GGA-PBEsol predicts that the (010) surface of ZrTiN (C2/m) (9.5 Å film) has a mean density of states in a window of roughly ±0.2 eV centred on EF of 0.855 states/eV per atom.
GGA-PBEsol predicts that the (100) surface of PdPb2 (I4/mcm) (10.3 Å film) (remark: doubtful) has a mean density of states in a window of roughly ±0.2 eV centred on EF of 0.616 states/eV per atom.
r²SCAN+SOC gives the Mo2TaTi (110) surface (P4mm, no. 99) (slab thickness = 4.4 Å) a mean density of states in a window of roughly ±0.2 eV centred on EF of 1.478 states/eV per atom.
rMS-RPBEl gives the CY3 (11-20) surface (R-3m, no. 166) (slab thickness = 5.3 Å) a mean density of states in a window of roughly ±0.2 eV centred on EF of 1.278 states/eV per atom.
HSE06 predicts that the AlSi2Y (10-11) surface (P-3m1, no. 164) (slab thickness = 6.7 Å) has a mean density of states in a window of roughly ±0.2 eV centred on EF of 0.453 states/eV per atom.
GGA-PBEsol predicts that the GaNbZn (100) surface (P4/nmm, no. 129) (slab thickness = 5.5 Å) (remark: doubtful) has a mean density of states in a window of roughly ±0.2 eV centred on EF of 0.691 states/eV per atom.
HSE06 predicts that the Co6W7 (10-11) surface (R-3m, no. 166) (slab thickness = 4.1 Å) has a mean density of states in a window of roughly ±0.2 eV centred on EF of 0.811 states/eV per atom.
HSE06 predicts that the FeSi2Zr2 (100) surface (P4/mbm, no. 127) (slab thickness = 9.2 Å) has a mean density of states in a window of roughly ±0.2 eV centred on EF of 0.418 states/eV per atom.
SOGGA predicts that the FeNi5 (110) surface (P4/mmm, no. 123) (slab thickness = 3.5 Å) has a mean density of states in a window of roughly ±0.2 eV centred on EF of 1.444 states/eV per atom, a DOS spin polarization near EF of -73.17 % and a largest single-site spin moment (m_max) of 3.063 Bohr magnetons.
HSE03 gives HfSeTa (P4/nmm, no. 129) a mean density of states in a window of roughly ±0.2 eV centred on EF of 0.508 states/eV per atom.
r²SCAN predicts that the (001) surface of Ti3Nb2C4 (C2/m) (13.1 Å film) has a mean density of states in a window of roughly ±0.2 eV centred on EF of 0.501 states/eV per atom.
GGA-PBEsol predicts that LaO2 (P-1, no. 2) has a mean density of states in a window of roughly ±0.2 eV centred on EF of 0.778 states/eV per atom.
optB88-vdW predicts that the Nb6PdV (100) surface (I4/mmm, no. 139) (slab thickness = 9.1 Å) has a mean density of states in a window of roughly ±0.2 eV centred on EF of 1.126 states/eV per atom.
GGA-PBEsol gives the Ba2GePd (11-20) surface (R3m, no. 160) (slab thickness = 4.5 Å) a mean density of states in a window of roughly ±0.2 eV centred on EF of 1.174 states/eV per atom.
WC gives the (110) surface of AuAg4 (I4/m) (4.5 Å film) a mean density of states in a window of roughly ±0.2 eV centred on EF of 0.244 states/eV per atom.
optB88-vdW predicts that the AgW6 (10-10) surface (R-3, no. 148) (slab thickness = 10.3 Å) has a mean density of states in a window of roughly ±0.2 eV centred on EF of 0.729 states/eV per atom.